r2SCAN+rVV10 gives a Ga atom (in C12H31GaN3; bonded to 3 N, and to O of the surface) of reacted Ga(NEt2)3 (turned into C12H31GaN3 (with H from the slab, on O)) on (101) surface of α-cristobalite SiO2 with a single-silanol density of 4.9 nm⁻² (adsorption density 0.61 nm⁻²) (remark: other products may be lower) a shortest bond length Ga-N of 1.84 Å, a longest bond length Ga-N of 2.10 Å, a bond length Ga-O (to the surface) of 1.84 Å and a height above the adsorbate-free surface's top heavy atom of 1.7 Å.